Within hybrid DFT (HSE06), Au2Ga (Cmc21) (r2SCAN structure, axes a < c < b) is found to have an a-axis ρ₀λ figure of merit in the constant-mean-free-path approximation of 22.8 ×10⁻¹⁶ Ω m², a ρλ along the b axis at constant λ of 25.5 ×10⁻¹⁶ Ω m², a product of bulk resistivity and electron mean free path for current along c, with constant mean free path of 29.3 ×10⁻¹⁶ Ω m² and a resistivity times electron mean free path (same λ for all states, from the directional mean of the conductivity) of 25.6 ×10⁻¹⁶ Ω m².